reaction Ti(N(CH3)2)4(g) + 2 SiH3Cl(g) → TiSi2(s) + 2 HN(CH3)2(g) + 2 CH3NCH2(g) + 2 H2(g) + 2 HCl(g) | ωB97M-V with measured sublimation enthalpies and rev-vdW-DF2's formation energy of the solid (remark: this method missed its lab check) | enthalpy change of the reaction at 298 K 2.71 eV
GaN(0001) surface with 3/4 ML NH2 and 1/4 ML NH3 atop Ga, after substitution of Br for 8.6 NH2 per nm², 1.05 nm² cell | HSE06//r²SCAN+rVV10 (remark: a rebuilt layer, which a real surface needn't reach; the polar slab has an unscreened field) | HOMO level of the slab's upper half relative to vacuum -7.26 eV | lowest unoccupied eigenvalue of the upper half of the slab, aligned to the vacuum level -4.27 eV